Calculated properties

optB88-vdW run on YTiAg4 [No. 65], on the lattice of YScAg4 finished: total magnetic moment per atom = 0.18 μB per atom